Task: estimate the MACE-MPA-0 (machine-learned potential) result for tetragonal V$_7$Pt intermetallic (space group I4/mmm).
Answer: B$_0$ 212 GPa

Q: What does PBEsol give for tetragonal Sc$_2$TiPd intermetallic (space group P4/mmm)?
A: The frequency of the lowest Γ-point optical mode (negative values denote imaginary frequencies) is 132.2 cm-1.

Q: What does PBEsol give for Al2CrTeO8 (space group Cmmm)?
A: The volume is 9.7 Å^3/atom.

Task: estimate the evGW0@r2SCAN result for rhombohedral magnesium gallium aluminum oxide Mg$_2$GaAl$_3$O$_8$ (space group R3m) ((10$\bar{1}$0) biaxial strain, ε = -2.4%).
Answer: calculated band-gap energy 7.18 eV

Task: estimate the HSE06 result for trigonal potassium magnesium bismuth iodide KMgBiI$_6$ (space group P312) ((0001) biaxial strain, ε = +1%).
Answer: lattice parameter along the a axis 7.821 Å, cell length c 7.745 Å, ρ 4.185 g/cc, average nearest-neighbour interatomic distance 3.030 Å, shortest Mg nearest-neighbour distance 2.939 Å and maximum first-shell Mg–neighbour separation r$_{max}$ 2.939 Å

Task: estimate the PBEsol result for rhombohedral ordered CdS$_{0.5}$Te$_{0.5}$ (space group R3m) (ordered R3m structure with 12% unlike-atom pairs).
Answer: configurational energy relative to the ordered R3m structure containing 25% unlike pairs -1.626 meV per atom

Task: estimate the OFR2 result for trigonal ZrSnSe$_2$Te$_2$ (space group P$\bar{3}$m1).
Answer: D(E) averaged from about 0.4 eV below to about 0.4 eV above E$_F$ 0.255 states/eV per atom

Q: What does MACE-MPA-0 (machine-learned potential) give for tetragonal tungsten vanadium oxide WVO$_4$ (space group I4$_1$md) (remark: doubtful: it relaxed to a cell whose proportions differ from the given one's by over 8%; without LO-TO splitting)?
A: The highest phonon wavenumber at q = 0 (without LO–TO splitting) is 708 cm-1.